Calculated properties

Calculations on TiNiGe (Pnma) with DFT (PBE) yield an atomic volume of 14.0 Å3/atom.

With r2SCAN meta-GGA, we obtain for PtF4 (I4_1/a) (NM calculation) a mass per unit volume of 7.24 g cm⁻³ and an E_coh of 3.18 eV atom⁻¹. Measurements on PtF4 (Fdd2) find a density of 7.08 g/cm³.

With HSE06 hybrid DFT, we obtain for CoFe3O6 (P-1) a calculated bandgap energy of 2.56 eV.

With r2SCAN+U, we obtain for MnO(OH)2 (Cc) a formation energy from the elements of -1.39 eV atom⁻¹.

With r2SCAN+D4, we obtain for MoTe2 (P-6m2) a mass per unit volume of 6.82 g cm⁻³ and an energy above the lowest-energy combination of other phases of 29 meV/atom. When MoTe2 (P63/mmc) is measured, the density is 7.7 g/cm³.

With r2SCAN meta-GGA, we obtain for ZnP2O6 (Aea2) a calculated smallest valence-to-conduction band separation at the same k-point of 5.82 eV.

With r2SCAN+U, we obtain for ScCrF6 (P2_1/c) a formation energy from the elements of -3.66 eV atom⁻¹.

With r2SCAN meta-GGA, we obtain for PbSiF6 (R-3m) a mass per unit volume of 6.01 g cm⁻³ and an E_coh of 4.75 eV atom⁻¹.

With r2SCAN meta-GGA, we obtain for ZnMnCrO4 (C222_1) a formation energy from the elements of -2.12 eV atom⁻¹.

Calculations on K2CuF4 (P2_1/c) with r2SCAN meta-GGA (remark: the magnetic order is undecided) yield a total magnetic moment per atom of 0.14 μB/atom.

Calculations on RbNbO3 (R3m) with r2SCAN+U yield a mass per unit volume of 5.48 g cm⁻³ and an energy above the lowest-energy combination of other phases of 28 meV/atom.

Calculations on K2Mn(BO3)2 (R-3m) with r2SCAN meta-GGA yield an atomic volume of 11.4 Å3/atom.